HgMnTiI6 (P312) by r²SCAN+U+rVV10 -> modulus of the Mn atomic spin moment with SO coupling 4.58 μ_B, modulus of the Ti atomic spin moment with SO coupling 1.56 μ_B
Ce6PuCoSn2 (Fm-3m) by r²SCAN -> modulus of the Ce atomic spin moment with SO coupling 0.29 μ_B, modulus of the Co atomic spin moment with SO coupling 0.37 μ_B
Hg3MnS2F6 (P-3m1) by r²SCAN+U+rVV10 -> modulus of the Mn atomic spin moment with SO coupling 2.51 μ_B, total spin magnetic moment with spin-orbit coupling 3.00 μB per formula unit
Rb4Pa3UO12 (Im-3m) by r²SCAN -> modulus of the U atomic spin moment with SO coupling 0.85 μ_B, total spin magnetic moment with spin-orbit coupling 0.94 μB per formula unit
Rb3Bi3US8 (R-3m) by r²SCAN+rVV10 -> modulus of the U atomic spin moment with SO coupling 1.78 μ_B
Pu3F8 (Pm-3m) by r²SCAN -> modulus of the Pu atomic spin moment with SO coupling 4.59 μ_B, total spin magnetic moment with spin-orbit coupling 15.59 μB per formula unit
EuMgCdTl (F-43m) by r²SCAN -> modulus of the Eu atomic spin moment with SO coupling 6.81 μ_B
Li3Cm(BO3)2 (P2_1/c) by r²SCAN -> size of the spin moment μS per curium atom with spin-orbit interaction included 6.25 μ_B
TlPaCl5 (C2/c) by r²SCAN+rVV10 -> modulus of the Pa atomic spin moment with SO coupling 0.84 μ_B
Rb2NpSbTe4 (P2/m) by r²SCAN+rVV10 -> modulus of the Np atomic spin moment with SO coupling 3.70 μ_B
Fe4Pt5Ga (P4/mmm) by r²SCAN -> modulus of the Fe atomic spin moment with SO coupling 3.29 μ_B
TlCu(SO4)(OH) (P2_1/m) by r²SCAN+U+rVV10 -> modulus of the Cu atomic spin moment with SO coupling 0.74 μ_B, total spin magnetic moment with spin-orbit coupling 1.00 μB per formula unit
FeRhIr (I4mm) by r²SCAN -> modulus of the Fe atomic spin moment with SO coupling 3.07 μ_B
Ti2Ir2GaAl (P-6m2) by r²SCAN -> modulus of the Ti atomic spin moment with SO coupling 0.34 μ_B
CsPaSe2Cl (P2_1/m) by r²SCAN+rVV10 -> modulus of the Pa atomic spin moment with SO coupling 0.85 μ_B
Hf4MnNiP2 (Pm) by r²SCAN -> modulus of the Mn atomic spin moment with SO coupling 2.57 μ_B
Mg14FeBi (P-6m2) by r²SCAN -> modulus of the Fe atomic spin moment with SO coupling 3.13 μ_B, total spin magnetic moment with spin-orbit coupling 2.63 μB per formula unit
Cs2OsCl6 (Fm-3m) by r²SCAN+rVV10 -> modulus of the Os atomic spin moment with SO coupling 1.12 μ_B, total spin magnetic moment with spin-orbit coupling 1.87 μB per formula unit
MnHfF6 (C2/m) by r²SCAN+U+rVV10 -> modulus of the Mn atomic spin moment with SO coupling 4.22 μ_B, total spin magnetic moment with spin-orbit coupling 5.00 μB per formula unit
CsYPuI6 (P312) by r²SCAN+U -> modulus of the Pu atomic spin moment with SO coupling 5.44 μ_B, total spin magnetic moment with spin-orbit coupling 5.86 μB per formula unit
Cr5MnIr6 (Immm) by r²SCAN -> modulus of the Cr atomic spin moment with SO coupling 2.62 μ_B, modulus of the Mn atomic spin moment with SO coupling 3.43 μ_B
Cd2PuO5 (Cmcm) by r²SCAN+U -> modulus of the Pu atomic spin moment with SO coupling 1.94 μ_B
RbBiMnCl6 (P-31c) by r²SCAN+U+rVV10 -> modulus of the Mn atomic spin moment with SO coupling 4.50 μ_B, total spin magnetic moment with spin-orbit coupling 5.00 μB per formula unit
K2MnW3O12 (R-3m) by r²SCAN+U -> modulus of the Mn atomic spin moment with SO coupling 2.52 μ_B, total spin magnetic moment with spin-orbit coupling 3.00 μB per formula unit